Ti3Rh6SnGe2 (Immm) by PET-OMAD-S (machine-learned potential) -> formation energy -0.79 eV/atom
HfS3 (P2_1/m), bismuth-for-sulfur substitution (site 3 of 3), substitution level 1/24 by PET-OMat-S+D3(BJ) (machine-learned potential) -> substitution energy 4.34 eV
CaLaZn(110) (I4mm), 12.7 Å thick layer by DFT (r2SCAN) -> work function 2.86 eV
geikielite (MgTiO3) (R-3), iron-for-titanium substitution, substitution level 1/8 by B1WC (remark: doubtful) -> computed widest gap near the Fermi level 2.587 eV [measured: undoped MgTiO3 (R-3): band gap = 3.7 eV (298 K)]
wurtzite MgSe (P6_3mc), rhodium-for-magnesium substitution, substitution level 1/24 by r2SCAN+rVV10 -> net spin moment of the cell 3 μB, largest spin moment on one atom 1.855 μB
AgGa3Al(10-10) (P6_3mc), 7.7 Å thick layer by hybrid DFT (HSE06) (remark: doubtful: it includes the strain energy of another functional's geometry) -> surface energy 0.65 J/m2
MnSe (I-4m2), aluminum-for-manganese substitution, substitution level 1/16 by DFT-LDA (remark: doubtful: the moment doesn't fit the electron count, so bands are partly filled on this k-mesh) -> net spin moment of the cell 4.372 μB, largest spin moment on one atom 4.522 μB
Hf4TaSe10 (C2/m), neutral H interstitial, 30-atom cell, from the pure elements by rVV10 -> formation energy 0.66 eV
HfPtNiZn (I-4m2), neutral antisite nickel on the platinum sublattice, 32-atom simulation cell by rVV10 -> density of states within about 0.4 eV of the Fermi level 0.524 states/eV per atom
FrLuSe2(11-20) (R-3m), 4.1 Å thick layer by mBEEF -> ionization potential 5.19 eV
V3S2 (I4/mmm) by MS-B86bl -> density of states within about 0.2 eV of the Fermi level 0.672 states/eV per atom
BeZnTe2 (Pna21), (010) surface, 4.1 Å film by DFT (PBEsol) -> ionization potential 5.78 eV
Ti2Mo3Si3 (C2/c), silver-for-titanium substitution, substitution level 1/8 by r2SCAN+rVV10 (remark: doubtful: it includes the strain energy of another functional's geometry) -> substitution energy 2.84 eV
Ni2Co5CuAl8 (Amm2) by BEEF-vdW -> density of states within about 0.4 eV of the Fermi level 0.495 states/eV per atom, spin polarisation near the Fermi level 6.19 %, largest spin moment on one atom 0.515 μB
Ag3BrI2(010) (Imm2), 13.5 Å thick layer by PET-MAD-S 1.6 (machine-learned potential) -> surface energy 0.09 J/m2
FeGa (R-3m), lead-for-gallium substitution (site 1 of 3), substitution level 1/13 by DFT (r2SCAN) -> density of states within about 0.4 eV of the Fermi level 0.480 states/eV per atom, spin polarisation near the Fermi level -61.35 %, net spin moment of the cell 29.84 μB, largest spin moment on one atom 2.643 μB